First-principles data

RPBE gives a Si–Li defect pair (Si$_{Ge}$–Li$_{i}$) in germanium (at the measured lattice, charge +1, C2v symmetry, local vibrational mode: the 2nd highest of 6) a vibrational wavenumber in the harmonic approximation using a cell with 64 sites and a single k point of 391 cm-1.

HSE06 predicts that Cl diffusing interstitially in zirconium silicate (No. 141) (path: the lowest for long-range travel along one line, charge +1) (remark: a rival form or path lies close; not checked against measurements) has a minimum eigenvalue of ΔP$_{ij}$ = P$_{ij}$(saddle) − ⟨P$_{ij}$(ground state)⟩, averaged over orientations, P being the elastic dipole tensor (positive for expansion) of -6.6 eV, a middle eigenvalue of ΔP = P$_{saddle}$ − ⟨P$_{ground}$ state⟩, with ⟨ ⟩ the average over orientations (positive for lattice expansion) of 0.4 eV and a largest eigenvalue of ΔP$_{ij}$ = P$_{ij}$(saddle) − ⟨P$_{ij}$(ground state)⟩ averaged over orientations (positive for lattice expansion) of 19.3 eV.

ωB97M-V/SMD//B3LYP-D4 predicts that the aqueous oxidation of the Si-C bond of Si(OSiH3)(OH)2-CH3 (a cluster model of a low-k organosilicate) by H2SO5 (3 further explicit waters, etchant at 1 mol/L, its parts already together, multistep oxidation) (remark: this method missed its lab check; probably too high, as this functional overestimates saddles with a long O-O bond) has an electronic energy of the second transition state relative to the separated reactants (C-O forms, Si-C breaks, O-O breaks and 2 H transfers) of 106.4 kJ/mol.

rev-vdW-DF2 gives SiH$_{3}$Cl* dissociation to SiH$_{3}$* + Cl* on the Ru/Si termination of CsCl-type RuSi(110), F-precovered at 12.3 nm⁻² (A = 0.97 nm²) (remark: not checked against measurements; the surface itself rearranges; the layer rearranges into a lower form than its reference; an adsorbed state may be short-lived; it may split as it lands; the layer has a lower arrangement that the search missed; may include a further rebuilding of the surface) a reaction energy relative to isolated adsorbed species, without coadsorbate interactions of 0.33 eV.

r²SCAN gives B diffusing interstitially in tungsten (No. 223) (rate-limiting transition state for 3D diffusion, B adjacent to 5 W) a QTAIM atomic charge q(B) of -0.90 e and a boron atomic volume V from Bader partitioning of 8.6 Å^3.

RPBE on r2SCAN geometries gives rhodium impurity atoms dissolved in zirconium diboride (No. 191) (chemical potentials bounded by the elemental phases or spontaneous vacancy formation, competing compounds not considered) (remark: the same calculation in r2SCAN missed its lab check; may not be converged with the cell's size; this route is in doubt) an equilibrium activation energy Q for diffusion via Zr vacancies in the Zr-rich limit, measured from its lowest-energy site of 11.00 eV and an equilibrium E$_{a}$ for Zr-vacancy-assisted diffusion from the ground-state site, B-rich of 6.14 eV.

r2SCAN+rVV10//rev-vdW-DF2 predicts that the reaction Cu(hfac)2(g) + SiH4(g) → Cu(s) + SiH3OC(CF3)(CHC(CF3)(O))(g) + Hhfac(g) (Hhfac: hexafluoroacetylacetone (enol), hfac: hexafluoroacetylacetonate) (remark: this method missed its lab check, putting depositions too far uphill) has an E$_{elec}$(products) − E$_{elec}$(reactants) of -1.05 eV, a reaction free energy at 200 °C with each gas at 1 bar of -1.19 eV, a reaction free energy at 300 °C with each gas at 1 bar of -1.24 eV and a reaction free energy at 400 °C with each gas at 1 bar of -1.29 eV.

r²SCAN predicts that an O atom (bonded to 3 Ga; 3.29 Å from the defect) at an O vacancy (charge 0; the missing O was bonded to 3 Ga; nearest metals Ga at 1.6 Å, Ga at 1.7 Å, Ga at 1.8 Å, Ga at 3.2 Å and Ga at 3.4 Å) in amorphous Ga2O3 (remark: such values missed their lab check; a learned potential made the glass) has a C_Q(¹⁷O) of 4.59 MHz and an electric field gradient asymmetry parameter of 0.36.

HSE06 on r2SCAN geometries gives an O atom (bonded to 3 In and 1 Ga at 1.89 to 2.28 Å) in amorphous indium gallium oxide with an atomic In:Ga ratio of 2:1 (defect-free, melt-quenched sample 8) (remark: such values missed their lab check; a learned potential made the glass) a C_Q(¹⁷O) of 2.86 MHz.

binary-encounter-Bethe (BEB) theory on G0W0 levels//ωB97X-D3(BJ) predicts that gaseous ZrCl3(O2CH) (name: trichloro(formato)zirconium) (remark: not checked against measurements) has a maximum total ionisation cross section by electron impact of 18.6 Å² and an energy of the electron-impact ionisation cross-section maximum of 78 eV.

r²SCAN predicts that a Ga atom (bonded to 4 O; 3.99 Å from the defect) at an O vacancy holding two H (charge 0; as two H on metals; the missing O was bonded to 2 Ga and 2 Zn; nearest metals Zn at 1.7 Å, Ga at 2.0 Å, Ga at 2.2 Å, Zn at 2.4 Å and Zn at 3.5 Å) in amorphous gallium zinc oxide with an atomic Ga:Zn ratio of 2:1 (remark: such values missed their lab check; a learned potential made the glass) has a C_Q(⁷¹Ga) of -12.6 MHz and an electric field gradient asymmetry parameter of 0.83.

TASK on r2SCAN geometries predicts that SrTiO$_{3}$ in the cubic Pm-3m structure with 6.25% of the Ti atoms replaced by W (1.0×10²¹ cm⁻³) (neutral dopants arranged periodically, fixed undoped r2SCAN cell, without spin-orbit interaction) (remark: not checked against measurements) has a root-mean-square matrix element for electron scattering by dopants, multiplied by the cell volume, at wavevector transfer 0.80 Å⁻¹ and 0.09 eV from the band edge of 82 eV Å³.

PBEsol gives Al,W-codoped polar orthorhombic HfO$_{2}$ (Pca2₁) with 12.5% Al and 6.25% W on the cation sites (stress-free, one Hf$_{26}$Al$_{4}$W$_{2}$O$_{64}$ SQS, monodomain, 1 = long axis, 3 = polarization direction with fluorite as the nonpolar reference) (remark: not checked against measurements) a C$_{44}$ of 72 GPa, a C$_{55}$ of 45 GPa and a C$_{66}$ of 94 GPa.

r2SCAN+rVV10 gives Hf$_{0.5}$Zr$_{0.5}$O$_{2}$ (polar orthorhombic Pca2₁) doped with Y on 12.5% of the cation sublattice and charge-balanced by vacancies on 3.12% of O sites ((001) film, +2% biaxial strain, Hf$_{14}$Zr$_{14}$Y$_{4}$O$_{62}$ SQS cell, homogeneous polarization switching via the tetragonal phase) (remark: not checked against measurements; the tetragonal structure is distorted; the reversed state isn't stable) a barrier toward the tetragonal phase of 22.7 meV per formula unit.

PBEsol predicts that the band of the O-C stretch of CH2 bonded to C and O (mixed with the C-C stretch of CH3 bonded to C; the 3rd highest in wavenumber of 3 such; one mode per cell) at the reacting site after the step O-H* + Hf(OEt)4 → O-Hf(OEt)3* + EtOH on α-cristobalite SiO$_{2}$(101) with a single-silanol density of 4.9 nm⁻² (simulation cell of 1.6 nm²) (remark: not checked against measurements; the product may have lower forms) has an IR band intensity per simulation cell (electric field along the surface normal) of 0.4 km/mol.

r²SCAN predicts that Cu substituting for Si at the coincidence interface of Pnma NiSi(010) with Ta-terminated WC-type TaN(0001) (substituting on the most compressed Si site, one solute atom per 1.42 nm², matched at 5:19 surface cells, rotated by 7.4°, TaN strained by 3.5% and -3%) (remark: not checked against measurements; an idealized interface, with no sites tried inside the TaN) has an impurity segregation energy with respect to a substitutional lattice site in bulk NiSi (negative if bound) of 0.84 eV.